Au6BBi2 (Fm-3m) / PET-OMat-S (machine-learned potential) / elastic stiffness constant C11 129.0 GPa / elastic stiffness constant C12 98.29 GPa / elastic stiffness constant C44 -2.25 GPa
Ca3Ag2Ga (P4/mmm, #123) / GGA-PBEsol (remark: doubtful) / elastic stiffness constant C11 60.52 GPa / elastic stiffness constant C12 38.93 GPa / elastic stiffness constant C33 65.13 GPa
Na2ZnSnCl6 (R3) / PET-OMat-S (machine-learned potential) / elastic stiffness constant C11 27.68 GPa / elastic stiffness constant C12 22.61 GPa / elastic stiffness constant C13 10.72 GPa / elastic stiffness constant C33 20.29 GPa / elastic stiffness constant C44 -12.60 GPa
AgCN (P6mm) / PET-MAD-S 1.6+D3(BJ) (machine-learned potential) (remark: doubtful: it relaxed to a cell whose proportions differ from the given one's by over 8%) / elastic stiffness constant C11 22.40 GPa / elastic stiffness constant C12 9.47 GPa / elastic stiffness constant C13 -0.60 GPa / elastic stiffness constant C33 498.5 GPa / elastic stiffness constant C44 -4.64 GPa
HfAlIr2 (Fm-3m) / HSE03 (remark: doubtful: the cell is unstable against strain in DFT) / elastic stiffness constant C11 -15.56 GPa / elastic stiffness constant C12 358.6 GPa / elastic stiffness constant C44 89.10 GPa
Co2Ir4GaAl (P4/mmm, #123) / GGA-PBEsol / elastic stiffness constant C11 411.4 GPa / elastic stiffness constant C12 138.1 GPa / elastic stiffness constant C13 237.3 GPa / elastic stiffness constant C33 313.7 GPa / elastic stiffness constant C44 135.7 GPa / ν_VRH 0.359
CaGeAs2 (I-42d), at 0.5 GPa / r²SCAN / elastic stiffness constant C11 120.1 GPa / elastic stiffness constant C12 47.38 GPa / elastic stiffness constant C13 35.94 GPa / elastic stiffness constant C33 37.95 GPa / elastic stiffness constant C44 16.58 GPa
Pt8Ge (I4/mmm) / PET-OMat-S (machine-learned potential) / elastic stiffness constant C11 314.8 GPa / elastic stiffness constant C12 161.3 GPa / elastic stiffness constant C13 205.4 GPa / elastic stiffness constant C33 247.7 GPa / elastic stiffness constant C44 40.89 GPa